First-principles data

formula & space group & system & theory & remark & result \\
\hline
IrAl & Pm-3m & randomly placed Al atoms on Ir sites, 2.8 per 100 lattice sites, or 6% of the Ir sites & r2SCAN on PBEsol geometries & - & Fermi-level DOS per atom 0.24 states/(eV atom) \\
molybdenum (Mo) & Im3̄m & randomly distributed C interstitials, c = 3.0/100 per lattice site & LDA on PBEsol geometries & - & Fermi-level DOS per atom 0.64 states/(eV atom) \\
cobalt disilicide (CoSi₂) & Fm3̄m & substrate-free layer, 0.71 nm thick, parallel to the (100) plane, 5-layer slab, Si-terminated on both sides & RPBE on rescaled r2SCAN geometries & - & Fermi-level DOS per atom 0.372 states/(eV atom) \\
nickel monoaluminide (NiAl) & Pm3̄m & substrate-free layer, 0.2 nm thick, parallel to the (110) plane, 1 monolayer & PBEsol on rescaled r2SCAN geometries & - & Fermi-level DOS per atom 0.532 states/(eV atom) \\
titanium(III) nitride (TiN) & Fm3̄m & isolated [100] wire in vacuum, 1.19 nm in diameter,, Ti₂₅N₂₅ per period, 50 atoms in total & PBEsol on rescaled r2SCAN geometries & - & Fermi-level DOS per atom 0.482 states/(eV atom) \\
Ti₅₄Si₃₆N₁₀ in amorphous form & - & melt-quench model & DFT (PBEsol) & a learned potential made the glass & DOS(EF) 0.66 states/(eV atom) \\
rhodium aluminide (RhAl) & Pm3̄m & vacancies created by randomly removing Rh atoms, c = 2.8/100 per lattice site, or 6% relative to Rh sites only & DFT (PBEsol) & - & Fermi-level DOS per atom 0.23 states/(eV atom) \\
WC & P-6m2 & free-standing 0.43 nm diameter [2-1-10] nanowire, 4 atoms per repeat, as W2C2 & PBEsol + non-self-consistent spin-orbit coupling on rescaled r2SCAN geometries & partly reconstructed from the ideal cut & Fermi-level DOS per atom 0.472 states/(eV atom) \\
titanium disilicide (TiSi₂) & Fddd & substrate-free layer, 0.62 nm thick, parallel to the (010) plane, a < b < c setting, 9 atomic planes, Si-terminated top and bottom, as-cut spacing of 0.72 Å to the next Ti plane & RPBE on rescaled r2SCAN geometries & - & Fermi-level DOS per atom 0.602 states/(eV atom) \\
TaC & Fm-3m & randomly placed H atoms on C sites, 2.9 per 100 lattice sites, or 6% of the C sites & LDA on PBEsol geometries & - & Fermi-level DOS per atom 0.31 states/(eV atom) \\
iridium (Ir) & Fm3̄m & substrate-free layer, 1.16 nm thick, parallel to the (100) plane, slab of 6 atomic layers, ordered Cl adlayer (6.7 atoms/nm²) on the top surface & DFT (r2SCAN) & - & density of states at the Fermi energy per conductor atom 0.863 states/(eV atom) \\
trimolybdenum silicide (Mo₃Si) & Pm3̄n & substrate-free layer, 0.46 nm thick, parallel to the (111) plane, 7-layer slab, Si-terminated on both sides & RPBE on rescaled r2SCAN geometries & - & Fermi-level DOS per atom 1.01 states/(eV atom) \\
ruthenium monoaluminide (RuAl) & Pm3̄m & isolated [100] wire in vacuum, 0.58 nm in diameter,, Al₃Ru₃ per period, 6 atoms in total & RPBE on rescaled r2SCAN geometries & - & Fermi-level DOS per atom 1.04 states/(eV atom) \\
Ni2Al3 & P-3m1 & randomly placed Al vacancies, 12.0 per 100 lattice sites, or 20% of the Al sites & LDA on PBEsol geometries & the lattice partly rebuilt itself on relaxing; a cell changed shape, which a film might not allow & Fermi-level DOS per atom 0.41 states/(eV atom) \\
metallic silver (Ag) & Fm3̄m & isolated [110] wire in vacuum, 1.51 nm in diameter,, 30 atoms per unit cell & PBEsol + non-self-consistent spin-orbit coupling on rescaled r2SCAN geometries & - & Fermi-level DOS per atom 0.307 states/(eV atom) \\
tantalum(III) nitride (TaN) & P6̄m2 & isolated [101̄0] wire in vacuum, 0.99 nm in diameter,, Ta₁₈N₁₈ per period, 36 atoms in total & PBEsol on rescaled r2SCAN geometries & - & Fermi-level DOS per atom 0.224 states/(eV atom) \\